First-principles data

RPBE//rev-vdW-DF2 predicts that AlH(CH₃)₂* → AlH(CH₃)* + CH₃* on Ru-precovered, Al-terminated RuAl(100) (22.3 Ru/nm²) (in-plane cell area 1.07 nm²) (remark: the layer has a lower arrangement that the search missed; the program warned about an electronic state; the layer is metastable; further bonds break past the saddle) has an Ea,app (from the gas-phase reactant) of -2.86 eV and a transition-state energy relative to that on the clean surface, both referenced to the gas phase of -2.26 eV.
RPBE//rev-vdW-DF2 gives the reaction Si(CH3)3(OCH(CH2N(CH3)2)(CH3))* → Si(CH3)2(OCH(CH2N(CH3)2)(CH3))* + CH3* on Cu(111) an Ea,app (from the gas-phase reactant) of 3.20 eV.
optB88-vdW//rev-vdW-DF2 gives the reaction Cu(P(CH3)3)(acac)* → Cu(P(CH3)3)* + acac* on Al-terminated θ-CuAl2(001) precovered with 5.5 CH3 per nm² (1.83 nm² cell, acac: acetylacetonate) (remark: the same calculation in rev-vdW-DF2 missed its lab check on clean surfaces' barriers; the surface itself rearranges; the layer rearranges into a higher form than its reference, and a lower one may exist; only an estimate, as no saddle converged) an Ea,app (from the gas-phase reactant) of -3.12 eV.
rev-vdW-DF2 predicts that the elementary step SiH₄* → SiH₃* + H* on the Si termination of Mo₃Si(110) at 17.7 nm⁻² F precoverage (in-plane cell area 1.35 nm²) (remark: this method missed its lab check on clean surfaces' barriers; the barrier may be too high, as the path starts above the reactants' lowest state; the surface itself rearranges; the layer rearranges into a higher form than its reference, and a lower one may exist) has an Ea,app (from the gas-phase reactant) of 2.09 eV.
rev-vdW-DF2 predicts that the elementary step Si₂H₆* → SiH₃SiH₂* + H* on NiSi(111) (Ni/Si termination, PF₃ precoverage 2.6 nm⁻²) (in-plane cell area 1.16 nm²) (remark: this method missed its lab check on clean surfaces' barriers; the layer rearranges into a higher form than its reference, and a lower one may exist; any barrier to entering the layer is left out) has an Ea,app (from the gas-phase reactant) of 0.02 eV.
rev-vdW-DF2 gives the reaction CH3CH(CH3)OH* → CH3CH(CH2)OH* + H* on Mo(110) precovered with 10.7 F per nm² (1.12 nm² cell) (remark: this method missed its lab check on clean surfaces' barriers; the layer has a lower arrangement that the search missed; the layer rearranges into a higher form than its reference, and a lower one may exist; any barrier to entering the layer is left out) an Ea,app (from the gas-phase reactant) of -0.25 eV.
rev-vdW-DF2 gives the elementary step N₂O* ⟶ N₂* + O* on a Ru(0001) surface precovered with 4-isopropyltoluene at 0.6 nm⁻² (1.59 nm² cell, cymene: p-cymene) (remark: this method missed its lab check on clean surfaces' barriers; any barrier to entering the layer is left out) an Ea,app (from the gas-phase reactant) of -1.20 eV.
RPBE//rev-vdW-DF2 gives the reaction Rh(cod)(Cp)* → Rh(Cp)* + cod* on Rh(211) precovered with 1.1 (Cp) per nm² (1.78 nm² cell, cod: 1,5-cyclooctadiene) (remark: DFT didn't follow the whole path) an Ea,app (from the gas-phase reactant) of 1.50 eV.
r2SCAN+rVV10//rev-vdW-DF2 predicts that the reaction HCl* → Cl* + H* on Ru/Si-terminated CsCl-type RuSi(110) precovered with 3.1 Cl per nm² (in-plane cell area 0.97 nm²) (remark: the same calculation in rev-vdW-DF2 missed its lab check on clean surfaces' barriers; any barrier to entering the layer is left out) has an Ea,app (from the gas-phase reactant) of -0.23 eV.
RPBE//rev-vdW-DF2 gives the reaction SiH3N(CH3)2* → SiH2N(CH3)2* + H* on Si-terminated PtSi(011) (axes b < a < c) precovered with 3.8 PF3 per nm² (1.58 nm² cell) (remark: counts from the reactant's rearranged layer; any barrier to entering the layer is left out) an Ea,app (from the gas-phase reactant) of 1.22 eV.
RPBE//rev-vdW-DF2 predicts that SiH₃CH₃* splitting into CH₃* and SiH₃* on the (112) facet of tetragonal MoSi₂, Si-terminated, with 9.7 CO per nm² preadsorbed (in-plane cell area 1.24 nm²) (remark: the layer has a lower arrangement that the search missed; the barrier may be too high, as the path starts above the reactants' lowest state; the surface itself rearranges; counts from the reactant's rearranged layer; the top may be too high, as its layer is in a higher form than the reactant's; may include a further rebuilding of the surface; only an estimate, as no saddle converged) has an Ea,app (from the gas-phase reactant) of 3.20 eV.
r2SCAN+rVV10//rev-vdW-DF2 predicts that the dissociation of Si₃H₈* into SiH₃SiHSiH₃* and H* on the Si-terminated HfSi(210) surface (lattice parameters b < c < a) (remark: the same calculation in rev-vdW-DF2 missed its lab check; the barrier may be too low, as DFT didn't follow the whole path) has an Ea,app (from the gas-phase reactant) of -1.86 eV.
RPBE//rev-vdW-DF2 predicts that the reaction HCl* → Cl* + H* on Si-terminated NiSi2(111) precovered with 5.2 Cl per nm² (1.15 nm² cell) (remark: any barrier to entering the layer is left out) has an Ea,app (from the gas-phase reactant) of 0.51 eV.
RPBE//rev-vdW-DF2 gives the SiH₂I₂* → SiHI₂* + H* step on Si-terminated NbSi₂(101̄2) at a CH₃ precoverage of 7.8 nm⁻² (in-plane cell area 1.53 nm²) (remark: the surface itself rearranges; the layer rearranges into a higher form than its reference, and a lower one may exist; may include a further rebuilding of the surface; any barrier to entering the layer is left out) an Ea,app (from the gas-phase reactant) of 2.39 eV.
RPBE//rev-vdW-DF2 predicts that the reaction cyclo[CH(CH3)CH2CH2CH2CH2]* → cyclo[C(CH3)CH2CH2CH2CH2]* + H* on Sc/Si-terminated ScSi(010) (axes c < a < b) has an Ea,app (from the gas-phase reactant) of 1.62 eV.
RPBE//rev-vdW-DF2 predicts that the reaction Al(CH3)2Cl* → Al(CH3)Cl* + CH3* on Al/Co-terminated CoAl(110) precovered with 3.3 CH2CHCH2 per nm² (0.91 nm² cell) (remark: the barrier may be too high, as the path starts above the reactants' lowest state; the saddle has no imaginary mode on a rigid slab) has an Ea,app (from the gas-phase reactant) of 0.90 eV and a transition-state energy relative to that on the clean surface, both referenced to the gas phase of 1.10 eV.
optB88-vdW//rev-vdW-DF2 predicts that the reaction Ir(cod)(Cp)* → Ir(cyclo[CCHCHCHCH])(cod)* + H* on Ir(111) precovered with 1.2 (Cp) per nm² (1.61 nm² cell, cod: 1,5-cyclooctadiene) (remark: the same calculation in rev-vdW-DF2 missed its lab check on clean surfaces' barriers; any barrier to entering the layer is left out) has an Ea,app (from the gas-phase reactant) of -0.90 eV.
optB88-vdW//rev-vdW-DF2 gives the elementary step AlI₃* → AlI₂* + I* on the Al/Sc-terminated Al₃Sc(111) surface precovered by 2.5 acac nm⁻² (2.03 nm² cell, acac: acetylacetonate) (remark: the same calculation in rev-vdW-DF2 missed its lab check on clean surfaces' barriers; the layer rearranges into a higher form than its reference, and a lower one may exist; any barrier to entering the layer is left out) an Ea,app (from the gas-phase reactant) of -1.62 eV.
RPBE//rev-vdW-DF2 predicts that the reaction Co(iPr-amd)2* → Co(CH3CH(CH2)NC(CH3)NCH(CH3)CH3)(iPr-amd)* + H* on Co/Si-terminated CoSi(100) precovered with 3.8 I per nm² (1.56 nm² cell, iPr-amd: N,N'-diisopropylacetamidinate) (remark: the barrier may be too high, as the path starts above the reactants' lowest state; the search may have missed a lower arrangement of the layer; any barrier to entering the layer is left out; may be bound too weakly, as this method favours another spin) has an Ea,app (from the gas-phase reactant) of 2.10 eV.
optB88-vdW//rev-vdW-DF2 gives I transfer from adsorbed SiCl₃I to the Si/Ti-terminated C54-TiSi₂(131) surface (unit cell with a < b < c) to give SiCl₃* and I* (remark: the same calculation in rev-vdW-DF2 missed its lab check; it probably has a faster way to split) an Ea,app (from the gas-phase reactant) of -2.18 eV.
rev-vdW-DF2 predicts that the reaction Al(C2H5)2(EtCp)* → Al(C2H5)(EtCp)* + C2H5* on Al-terminated NiAl(100) (remark: this method missed its lab check) has an Ea,app (from the gas-phase reactant) of -2.36 eV.
r2SCAN+rVV10//rev-vdW-DF2 gives the surface reaction SiH₃Cl_ad → SiH₃_ad + Cl_ad on Si-terminated WSi₂(112) (tetragonal phase) in the presence of 6.4 coadsorbed Br per nm² (in-plane cell area 1.24 nm²) (remark: the same calculation in rev-vdW-DF2 missed its lab check on clean surfaces' barriers; the layer has a lower arrangement that the search missed; the surface itself rearranges; the layer rearranges into a higher form than its reference, and a lower one may exist) an Ea,app (from the gas-phase reactant) of 1.44 eV.
RPBE//rev-vdW-DF2 predicts that the reaction AlH3(N(CH3)3)* → AlH3* + N(CH3)3* on Al-terminated Al3Ti(110) precovered with 15.0 F per nm² (1.4 nm² cell) (remark: the surface itself rearranges; counts from the reactant's rearranged layer; may include a further rebuilding of the surface) has an Ea,app (from the gas-phase reactant) of 1.37 eV.